Computed values

Cs2CaCdAs2 (#115) | r2SCAN+rVV10 | energy spacing of the two uppermost valence bands 0.00 eV
HfOSe (P213) | DFT-r2SCAN | energy spacing of the two uppermost valence bands 0.00 eV
RbLaHgSe3 (#63) | r2SCAN+rVV10 | energy spacing of the two uppermost valence bands 0.00 eV
C30H44P2PtS2 (P-1) | r2SCAN+rVV10 | energy spacing of the two uppermost valence bands 0.15 eV
Ba3Ti3O6(BO3)2 (#189) | DFT-r2SCAN | energy spacing of the two uppermost valence bands 0.00 eV
Dy2OS2 (#62) | DFT-r2SCAN | energy spacing of the two uppermost valence bands 0.06 eV
C12H12CdO6 (#15) | r2SCAN+rVV10 | energy spacing of the two uppermost valence bands 0.00 eV
CuIn2S3Cl (#166) | DFT-r2SCAN | energy spacing of the two uppermost valence bands 0.00 eV
Ti2Pt2GeSi (Pm) | DFT-r2SCAN | energy spacing of the two uppermost valence bands 0.00 eV
CsHg4I (#216) | DFT-r2SCAN | energy spacing of the two uppermost valence bands 0.00 eV
C22H24O8 (P-1) | r2SCAN+rVV10 | energy spacing of the two uppermost valence bands 0.08 eV
K5BrO6 (#12) | DFT-r2SCAN | energy spacing of the two uppermost valence bands 0.00 eV